When the reaction Y(acac)* + 2 F* → Y vacancy + YF2(acac)(g) at a top Y atom (originally bonded to 3 O and 3 F) on F-terminated bixbyite Y₂O₃(111) (3.1 F nm⁻²) (periodic surface cell, 1.94 nm² in area) is calculated with rev-vdW-DF2//r2SCAN+rVV10 (remark: not checked against measurements; a state may be metastable), the etch product desorption energy is 6.75 eV.
We ran RPBE//r2SCAN+rVV10 on the reaction AlH* + 2 F* → AlHF2(g) at the added Al atom (originally bonded to 5 F) on α-AlF₃ (011̄2) surface with one additional AlF₃ unit on it (periodic surface cell, 1.92 nm² in area) (remark: not checked against measurements) and found that its etch product desorption energy is 1.76 eV.
We ran r2SCAN+rVV10 on the reaction In(Me2amd)* + 2 F* → In vacancy + InF2(Me2amd)(g) (Me2amd = N,N'-dimethylacetamidinate) at a top In atom (originally bonded to 3 O and 3 F) on F-terminated bixbyite In₂O₃(111) (3.4 F nm⁻²) (periodic surface cell, 1.78 nm² in area) (remark: not checked against measurements; a state may be metastable) and found that its etch product desorption energy is 5.78 eV.
When the reaction Sc(acac)3* + 3 H* (on O) → Sc vacancy holding 3 H + Sc(acac)3(g) at a top Sc atom (originally bonded to 5 O) on bare bixbyite-type Sc₂O₃(111) (periodic surface cell, 1.67 nm² in area) is calculated with r2SCAN+rVV10 (remark: not checked against measurements; a state may be metastable; the last uptake includes an O atom's return to its site), the etch product desorption energy is 3.45 eV.